DFT results

Formula & System & Functional & Remark & Transition level above the valence band top at +1% strain under uniaxial stress along [110] in the most favourable orientation (0/-1) [eV] \\
\hline
c-BN & Ni replacing B, global-minimum configuration found for each charge state & HSE06 & it may have changed its form; not checked against measurements & 2.611 \\